DFT results

Within r²SCAN, Co2CuTe in P-3m1, no. 164 is found to have a calculated density of 7.36 g/cm³, a formation energy with respect to competing phases of 128 meV atom⁻¹, a cohesive energy of 3.85 eV/atom and a total density of states (TDOS) at EF of 0.61 per eV per atom. BiMn2 in Cmcm, no. 63 was studied in r²SCAN, where its bulk elastic modulus equals 31 GPa. Within HSE, LiO13Sn3TaZr2 in P2_1, no. 4 is found to have a magnetic moment per atom of 0.00 Bohr magnetons per atom. Within r²SCAN, the (001) surface of Cu4GeNi in P4/nmm, no. 129 is found to have a surface energy σ of 1.34 J/m². Hf3NiS6 in P2_1/m, no. 11 was studied in r²SCAN, where its average volume per atom equals 20.0 Å³ per atom. BaSrCu2TeSeF2 in P4/nmm was studied in HSE, where its average volume per atom equals 20.9 Å³ per atom. Within r²SCAN, Ba16GdSc14AlO40 in Pm is found to have a bulk elastic modulus of 108 GPa. Within r²SCAN, the (11-22) surface of Ge3Y5 in P6_3/mcm, no. 193 is found to have a surface energy σ of 1.23 J/m².